First-principles data

According to r2SCAN meta-GGA, intermetallic Y2Sc2Ag3Hg5 (P1) has a density of states N(E) averaged over approximately EF ± 0.4 eV of 0.584 states/eV per atom.

At the HSE06 hybrid DFT level, the cerium nickel arsenide CeNiAs (P-6m2) shows a density of states N(E) averaged over approximately EF ± 0.4 eV of 0.202 states/eV per atom, a spin polarization P close to the Fermi level of 26.83 % and a largest local magnetic moment (spin contribution) of 0.977 μB.

According to HISS, Al8C3N4 (R-3m) has a density of states N(E) averaged over approximately EF ± 0.4 eV of 0.066 states/eV per atom.

According to r²SCAN+SOC, neutral antisite Sb on the Sn sublattice in zinc gallium tin antimonide ZnGaSnSb3 (Imm2) (30-atom host supercell) has a density of states N(E) averaged over approximately EF ± 0.4 eV of 0.123 states/eV per atom.